DFT results

| Crystal | Space group | Case | Functional | Remark | Result |
|---|---|---|---|---|---|
| CoCuAl3 | R3m | (11-20)-oriented surface, 5.5 Å film | GGA-PBEsol | - | DOS within ~0.2 eV of E_F 0.716 states/eV per atom; degree of spin polarisation around E_F -39.57 %; maximum atom-resolved spin moment 1.488 Bohr magnetons |
| WPd4 | R-3m | - | WC | - | DOS within ~0.2 eV of E_F 1.145 states/eV per atom |
| Ti4Mo | I4/m | - | r2SCAN+D3(BJ)-ATM | - | DOS within ~0.2 eV of E_F 1.484 states/eV per atom |
| In6Al7 | R-3m | (10-11)-oriented surface, 4.8 Å film | HISS | - | DOS within ~0.2 eV of E_F 0.459 states/eV per atom |
| Ca3PdGa3Ge2 | P-62m | (10-10)-oriented surface, 17.9 Å film | HISS | - | DOS within ~0.2 eV of E_F 0.355 states/eV per atom |
| TiAl2 | Pmmn | (100)-oriented surface, 7.7 Å film | r2SCAN+rVV10 | - | DOS within ~0.2 eV of E_F 0.801 states/eV per atom |
| ScAuAgGa | - | (110) film, about 9 Å thick | LDA | - | DOS within ~0.2 eV of E_F 0.534 states/eV per atom |
| CaGe2 | - | thin (11-20)-oriented layer, about 10 Å thick | AM05 | - | DOS within ~0.2 eV of E_F 0.547 states/eV per atom |
| Mg5Au4Ge | P4/mmm | - | HSE06 | - | DOS within ~0.2 eV of E_F 0.230 states/eV per atom |
| MoPt6Ni5 | Immm | (001)-oriented surface, 17.1 Å film | r²SCAN | - | DOS within ~0.2 eV of E_F 0.896 states/eV per atom; degree of spin polarisation around E_F -49.60 %; maximum atom-resolved spin moment 0.889 Bohr magnetons |
| SnPtGe | F-43m | - | optB88-vdW | - | DOS within ~0.2 eV of E_F 0.431 states/eV per atom; Fermi-surface average of v_F 8.139 10⁵ m/s; shear modulus (VRH average) 12.87 GPa; VRH-averaged elastic modulus E 36.84 GPa; C11 122.4 GPa; C12 71.85 GPa |
| MgYAl4 | P-3m1 | (10-10)-oriented surface, 9.5 Å film | GAM | - | DOS within ~0.2 eV of E_F 0.542 states/eV per atom |
| MnPdGa2 | P4/mmm | (110)-oriented surface, 3.9 Å film | GGA-PBEsol | - | DOS within ~0.2 eV of E_F 0.651 states/eV per atom; degree of spin polarisation around E_F -37.57 %; maximum atom-resolved spin moment 3.319 Bohr magnetons |
| Ru4Ni | Immm | (001)-oriented surface, 19.6 Å film | v2-sregTM | - | DOS within ~0.2 eV of E_F 1.034 states/eV per atom |
| Ni7In3 | C2/m | (100)-oriented surface, 19.5 Å film | r2SCAN+rVV10 | - | DOS within ~0.2 eV of E_F 0.932 states/eV per atom |
| ZrCuGeAs | P4/nmm | (100)-oriented surface, 7.4 Å film | LDA | - | DOS within ~0.2 eV of E_F 0.549 states/eV per atom |
| ZrCrB | P4/nmm | (001)-oriented surface, 20.1 Å film | LDA | - | DOS within ~0.2 eV of E_F 0.594 states/eV per atom |
| VW | Fd-3m | (111)-oriented surface, 14.1 Å film | GGA-PBEsol | - | DOS within ~0.2 eV of E_F 0.905 states/eV per atom |
| In2Al | C2/c | (001)-oriented surface, 8.9 Å film | GGA-PBEsol | doubtful | DOS within ~0.2 eV of E_F 0.433 states/eV per atom |
| V2MoPd | P4/mmm | (110)-oriented surface, 10.8 Å film | GGA-PBEsol | - | DOS within ~0.2 eV of E_F 1.068 states/eV per atom |
| Nb2FeGa3 | P6_3/mmc | (10-10)-oriented surface, 8.7 Å film | HISS | - | DOS within ~0.2 eV of E_F 0.286 states/eV per atom; degree of spin polarisation around E_F -5.54 % |
| FeNi5Ga2 | I4/mmm | (100)-oriented surface, 9.2 Å film | GGA-PBEsol | - | DOS within ~0.2 eV of E_F 0.795 states/eV per atom; maximum atom-resolved spin moment 3.069 Bohr magnetons |
| Ca4Zn3In | I4/mmm | (100)-oriented surface, 10.4 Å film | HSE06 | doubtful | DOS within ~0.2 eV of E_F 0.401 states/eV per atom |
| CaPtGa2 | Cmcm | (001)-oriented surface, 6.9 Å film | BEEF-vdW | - | DOS within ~0.2 eV of E_F 0.457 states/eV per atom |
| Sc3GaO | Cmcm | (110) surface, 12.7 Å film | LDA | - | DOS within ~0.2 eV of E_F 0.887 states/eV per atom |
| TaAu2Cu | P4/mmm | (110)-oriented surface, 6.2 Å film | HSE06 | - | DOS within ~0.2 eV of E_F 0.461 states/eV per atom |
| ordered Ta0.2Nb0.8Mn | P4/mmm | (101)-oriented surface, 8.9 Å film | N12 | - | DOS within ~0.2 eV of E_F 0.821 states/eV per atom |
| NbRhSb | F-43m | - | GGA-PBEsol | - | DOS within ~0.2 eV of E_F 1.240 states/eV per atom; Fermi-surface average of v_F 2.194 10⁵ m/s; degree of spin polarisation around E_F 15.42 %; maximum atom-resolved spin moment 0.405 Bohr magnetons |
| SrCu3Ge2 | C2/m | (100)-oriented surface, 7.1 Å film | r²SCAN | doubtful | DOS within ~0.2 eV of E_F 0.450 states/eV per atom |
| HfCoSi | I4/mmm | (100)-oriented surface, 5.5 Å film | HSE06 | - | DOS within ~0.2 eV of E_F 0.432 states/eV per atom |
| MoPt5Cu4 | P4/mmm | (110) surface, 3.9 Å film | vdW-DF-cx | - | DOS within ~0.2 eV of E_F 1.069 states/eV per atom |
| SrAg5In | - | (100) film, about 7 Å thick, with Li for the outermost Ag | LDA | - | DOS within ~0.2 eV of E_F 0.479 states/eV per atom |